First-principles data

hexagonal lanthanum oxide (P-3m1), H interstitial (H_i), charge 0, spin 1/2, about D3d symmetry, nucleus: La with 7 O at 2.37 to 2.74 Å and 1 H at 2.74 Å, 2.74 Å from the atom with the most spin, mean of 6 alike; PBEsol on HSE06 geometries (remark: this charge is never the stable one; the isotropic part lacks core polarization); isotropic ¹³⁹La hyperfine coupling a: -13.3 MHz; axial ¹³⁹La hyperfine coupling b (A∥ = a + 2b): 0.24 MHz
baddeleyite-type hafnium oxide, complex formed by La at the Hf position and the H interstitial (La_Hf–H_i), charge +1, spin 1/2, about C1 symmetry, nucleus: La with 7 O at 2.28 to 2.45 Å and 1 H at 2.85 Å, part of the defect, 2.34 Å from the atom with the most spin; PBEsol on HSE06 geometries (remark: the isotropic part lacks core polarization); isotropic ¹³⁹La hyperfine coupling a: 92.8 MHz; axial ¹³⁹La hyperfine coupling b (A∥ = a + 2b): 47.0 MHz